According to DD-PBE0 on HSE06 geometries, Hf on Si's site next to interstitial H in alpha-quartz SiO2 (space group P3221) (charge 0, spin 1/2, about C1 symmetry, nucleus: O with 1 Si at 1.60 Å and 1 Hf at 1.92 Å, 2.3 Å from the atom with the most spin) (remark: this charge is never the stable one) has an isotropic ¹⁷O hyperfine constant A_iso of -41.0 MHz, an axial component of the ¹⁷O hyperfine tensor, (A∥ − A_iso)/2 of -6.32 MHz, a ¹⁷O quadrupolar coupling constant C_Q of -2.97 MHz and a ∫(ρ↑ − ρ↓) dV over the atom's Voronoi cell of 0.036 electrons.

At the HSE06 level, In_Hf in monoclinic HfO2 (charge 0, spin 1/2, about C1 symmetry, nucleus: O with 2 Hf at 2.03 to 2.08 Å and 1 In at 2.09 Å, 2.72 Å from the atom with the most spin) (remark: a lower, rearranged state exists) shows an isotropic ¹⁷O hyperfine constant A_iso of -6.32 MHz, an axial component of the ¹⁷O hyperfine tensor, (A∥ − A_iso)/2 of -5.27 MHz, a ¹⁷O quadrupolar coupling constant C_Q of -2.56 MHz, an EFG asymmetry (V_xx − V_yy)/V_zz of 0.73, a ∫(ρ↑ − ρ↓) dV over the atom's Voronoi cell of 0.029 electrons and an atomic s spin population ρ_s (PAW sphere) of 0.001 electrons.